Calculated properties

Q: What does r²SCAN give for Zr2SnN [P63/mmc]?
A: The total magnetic moment per atom is 0.00 μ_B/atom.

Q: What does r²SCAN give for GaGe2Sb [I-42d]?
A: The compression modulus is 58 GPa.